DFT results

DFT (r2SCAN) run on TiAs2-type HfSb2 finished: E_form = -0.5 eV/atom
r²SCAN+rVV10 run on Ni5GeTe2 (I4/mmm, tetragonal) (remark: the magnetic order is undecided) finished: largest atomic magnetic moment = 0.17 Bohr magnetons, magnetization = 0.00 T, absolute value of the spin polarization at EF = 0.0 %, energy by which FM order is favored over the best competing order = -1 meV per magnetic atom
r²SCAN+rVV10 run on ScOI (R-3m, rhombohedral), (0001)-oriented surface finished: ionization potential (semilocal DFT) = 5.44 eV, χ (semilocal DFT) = 3.95 eV
DFT (PBE) run on Ba2La2Ac2Rh11 (P-3m1, trigonal), (0001)-oriented surface finished: surface energy σ = 0.2 J/m²
DFT (r2SCAN) run on K12VO4(PO4)3 (Pm, monoclinic), spin polarisation off finished: mean atomic volume = 17 Å³ per atom
r²SCAN+rVV10 run on HgZrTe2 (P-3m1) finished: magnetic moment = 0.0 Bohr magnetons per atom
RPBE run on ThCoP (P63/mmc, hexagonal), (10-12)-oriented surface finished: DFT (RPBE) adsorption energy for C* = 2.10 eV
DFT (r2SCAN) run on Ba2MgGe2 (P4/mbm, tetragonal) finished: energy by which FM order is favored over the best competing order = 25.8 meV per magnetic atom
DFT (r2SCAN) run on CoPt4CuAl2 (P4/mmm) finished: magnetic moment = 0.0 Bohr magnetons per atom
DFT (PBE) run on Pd4ZnGa2Al (P4/mmm, tetragonal) finished: computed bandgap energy = 0.0 eV
Our DFT code (r²SCAN) run on crystal of SnO2 grown at anion share 1 and a temperature of 1300 °C, with aluminum doping of 10^16 per cm³ finished: electronic chemical potential μe at T = 300 K = 0.233 eV, acceptor binding energy = 0.200 eV, log10 of the solid solubility limit in atoms/cm³ = 19.24, chemical-potential supersaturation = -1.21 eV
r²SCAN+rVV10 run on LiBaIr (P4/nmm) finished: density = 8.41 g/cm3, E_hull (compound itself excluded from the hull) = 212 meV per atom, cohesive energy per atom = 3.83 eV/atom
PBE0 run on lime (CaO) finished: computed minimum direct band gap = 6.48 eV, density = 3.37 g/cm3 [lab value: smallest direct gap = 6.88 eV (NaCl structure, 2 K, at X), density = 3.4 g/cm³ (cubic, 293 K)]
DFT (r2SCAN) run on HfV2Ga4 (I4/mmm, tetragonal) finished: magnetic moment = 0.0 Bohr magnetons per atom
r²SCAN+rVV10 run on BaCaAs (I4/mmm, tetragonal) finished: mean atomic volume = 32 Å³ per atom
VASP (PBE-D3) run on zeolitic SiO2 (IZA code STF) under 6 bar at 355 K, Cl2, no co-adsorbates finished: heat released on adsorption = 34.6 kJ/mol, barrier for diffusion through the framework = 2.29 RT, common logarithm of the Henry constant in mmol per gram per bar = 1.48
DFT (r2SCAN) run on Ca2PtGe (Amm2, orthorhombic) finished: computed bandgap energy = 0.0 eV
HSE06 defect and phase energies in mass action run on crystal of InSe grown at anion share 0.6 and a temperature of 600 °C, with cadmium doping of 10^17.5 per cm³ finished: chemical-potential supersaturation = 0.0632 eV
Our DFT code (PBEsol) run on Si: silicon with 1 C, 1 N and 2 H added, and 1 Si removed, in charge state −1, structure ffc6dd finished: energy change from the start = -1.33 eV
r²SCAN+rVV10 run on Ca2BiF (P21/c, monoclinic) finished: E_hull (compound itself excluded from the hull) = 18 meV per atom
DFT (r2SCAN) run on Mg15Os6Sb2H36 (Imm2, orthorhombic) finished: mean atomic volume = 10 Å³ per atom
GW (G0W0 from r²SCAN) run on MgBe2O3 (Cmc21, orthorhombic) finished: computed bandgap energy = 8.8 eV
Our DFT code (PBEsol) run on SiC: 4H-SiC with 3 C added and 1 Si removed, structure 309cf5 finished: energy change from the start = -3.30 eV
hybrid DFT (HSE06) run on ordered Ga0.75Al0.25Sb (P-43m, cubic) finished: computed bandgap energy = 1.1 eV